First-principles data

cubic CsPbF3 in Pm-3m, +1% biaxial strain in the (001) plane | DFT (PBE) | energy relative to the unstrained cell: 0.906 meV/atom | mean in-plane stress, positive in tension: 0.843 GPa
orthorhombic Pb2OFCl in Cmme, no. 67, (001)-plane biaxial strain: +2.4%, cell clamped out of plane | MACE-MPA-0 (machine-learned potential) | energy relative to the unstrained cell: 5.261 meV/atom | mean in-plane stress, positive in tension: 1.476 GPa
KNbO3 in P4mm, -1.5% uniaxial strain along [110] | DFT (PBEsol) | energy relative to the unstrained cell: 2.300 meV/atom | uniaxial stress, positive in tension: -3.908 GPa
tetragonal Ti2CrMoAl12 in P4/mmm, no. 123, +1.5% axial strain in the [100] direction | MACE-MPA-0 (machine-learned potential) | energy relative to the unstrained cell: 1.004 meV/atom | uniaxial stress, positive in tension: 1.428 GPa
Sb2Te3, ultrathin sheet, in-plane strain: +1.5%, biaxial | DFT (PBEsol) | energy relative to the unstrained cell: 2.897 meV/atom | mean in-plane stress, positive in tension: 1.133 N/m
orthorhombic W2MoSi6 in C222, no. 21, -1% axial strain in the [001] direction | DFT (PBE) | energy relative to the unstrained cell: 1.501 meV/atom | uniaxial stress, positive in tension: -3.517 GPa
monoclinic YScSi2O7 in C2, no. 5, (010) plane strained biaxially by +1% | PET-OMAD-S+D3(BJ) (machine-learned potential) | energy relative to the unstrained cell: 1.965 meV/atom | mean in-plane stress, positive in tension: 2.619 GPa
pilsenite (Bi4Te3), (0001) plane strained biaxially by -1.5% | GFN1-xTB (tight binding) | energy relative to the unstrained cell: 2.494 meV/atom | mean in-plane stress, positive in tension: -0.855 GPa
Ga2AlAsSb2 in Imm2, +3% shear strain between [001] and [100] | DFT (PBE) | energy relative to the unstrained cell: 2.997 meV/atom | shear stress: 1.156 GPa
trigonal CdSnSb2 in P3m1, no. 156, +3% axial strain in the [0001] direction | SevenNet-0 (machine-learned potential) | energy relative to the unstrained cell: 3.296 meV/atom | uniaxial stress, positive in tension: 1.022 GPa
orthorhombic BiSbO4 in Cmmm, no. 65, (001) plane strained biaxially by +0.8% | MACE-MPA-0 (machine-learned potential) | energy relative to the unstrained cell: 1.409 meV/atom | mean in-plane stress, positive in tension: 1.902 GPa
CaMg14Nb in P-6m2, +1.6% biaxial strain in the (0001) plane, other dimensions held | PET-OMat-S (machine-learned potential) | energy relative to the unstrained cell: 3.317 meV/atom | mean in-plane stress, positive in tension: 1.380 GPa
trigonal In2CS in P3m1, no. 156, (0001) plane strained biaxially by +2% | DFT (PBE) | energy relative to the unstrained cell: 8.093 meV/atom | mean in-plane stress, positive in tension: 3.007 GPa
tetragonal YNi2Si2 in I4/mmm, no. 139, uniaxial strain ∥ [100]: +1.6%, transverse dimensions constant | PET-OMat-S (machine-learned potential) | energy relative to the unstrained cell: 2.650 meV/atom | uniaxial stress, positive in tension: 3.542 GPa
ε-InSe in P-6m2, -3% biaxial strain in the (0001) plane | PBE+D3(BJ) | energy relative to the unstrained cell: 14.52 meV/atom | mean in-plane stress, positive in tension: -2.606 GPa
Ba3ZrTi2O9 in P4mm, +3% uniaxial strain along [100] | MACE-MPA-0 (machine-learned potential) | energy relative to the unstrained cell: 6.943 meV/atom | uniaxial stress, positive in tension: 5.307 GPa
rhombohedral Ta3WMo3 in R3m, no. 160, (0001) plane strained biaxially by -2.25% | PET-OMat-S (machine-learned potential) | energy relative to the unstrained cell: 16.92 meV/atom | mean in-plane stress, positive in tension: -7.381 GPa
hexagonal ordered W0.5Mo0.5Se2 in P-6m2, no. 187, (0001) plane strained biaxially by +1.6% | PET-OMat-S+D3(BJ) (machine-learned potential) | energy relative to the unstrained cell: 6.750 meV/atom | mean in-plane stress, positive in tension: 3.331 GPa
high quartz (SiO2), (0001) plane strained biaxially by +2.4% | DFT (PBE) | energy relative to the unstrained cell: 7.054 meV/atom | mean in-plane stress, positive in tension: 3.477 GPa
LiInO2 in I41/amd, +2.4% biaxial strain in the (001) plane | AM05 | energy relative to the unstrained cell: 8.133 meV/atom | mean in-plane stress, positive in tension: 4.641 GPa
MgZn2O3 in I-4m2, +1% biaxial strain in the (100) plane, other dimensions held | PET-MAD-S 1.6 (machine-learned potential) | energy relative to the unstrained cell: 2.282 meV/atom | mean in-plane stress, positive in tension: 3.039 GPa
monoclinic ordered Sn0.5Si0.5Se2 in C2, no. 5, (010)-plane biaxial strain: -4.5%, cell clamped out of plane | DFT (PBEsol) | energy relative to the unstrained cell: 14.46 meV/atom | mean in-plane stress, positive in tension: -1.779 GPa
orthorhombic InGa2Sb3 in Imm2, no. 44, (001) plane strained biaxially by -2% | PET-MAD-S 1.6 (machine-learned potential) | energy relative to the unstrained cell: 5.403 meV/atom | mean in-plane stress, positive in tension: -1.433 GPa
rhombohedral VCr3Si4 in R3, no. 146, (0001) plane strained biaxially by +1.6% | PET-OMat-S (machine-learned potential) | energy relative to the unstrained cell: 6.532 meV/atom | mean in-plane stress, positive in tension: 5.120 GPa